Crystal & Symmetry & Case & Functional & Remark & Result \\
\hline
amorphous InGaZnO4 of low density (5.53 g/cm³) & - & O atom (neighbours Zn at 1.93 Å (which has 4 O), In at 2.05 Å (4 O), In at 2.21 Å (5 O), In at 2.59 Å (5 O); 3.42 Å from the defect) at an O vacancy holding one H (charge +1; as H on metal; the missing O was bonded to 2 In and 1 Ga; nearest metals In at 2.1 Å, In at 2.2 Å, Ga at 2.9 Å, Zn at 3.8 Å and Zn at 4.1 Å) & r2SCAN ΔSCF & not checked against measurements; a learned potential made the glass; without the cell's charged background, about 0.2 eV higher per unit of positive charge & O 1s core-level shift (CLS) from the mean O binding energy in the pristine film -0.36 eV \\
α-cristobalite SiO2 (101) with silanol number αOH = 4.9 nm⁻² (single silanols) & - & O atom (in C4H12NO3Si; bonded to H and O; accepting 2 H bonds from O, donating an H bond to O) of the adsorbed product of the step O-SiMe2(NMe2)* + O3 → O-SiMe2(NMeCH2-OOOH)* (earlier: SiMe2(NMe2)2 binds at O-H and loses NMe2 as HNMe2), areal coverage of 0.61 per square nanometer & r2SCAN ΔSCF on r2SCAN+rVV10 geometries & not checked against measurements; the product may have lower forms; less sure, as electrons probably drifted into a level that the hole pulls down & O 1s core-level shift with respect to O bound to another O in gaseous O3 -2.12 eV; O 1s binding-energy shift due to final-state effects (relative to O bonded to O in O3 gas) -1.50 eV \\
monoclinic hafnium oxide & P21/c, #14 & complex of interstitial hydrogen and a hafnium-site vacancy, charge -1, atom: O with 1 O at 1.48 Å and 2 Hf at 2.14 to 2.15 Å, 2.1 Å from the defect & HSE06 ΔSCF on r2SCAN geometries & such values missed their lab check & O 1s core-level shift relative to the same site in the perfect crystal 1.96 eV; O 1s BE shift referenced to the mean over O sites in the pristine host 1.70 eV \\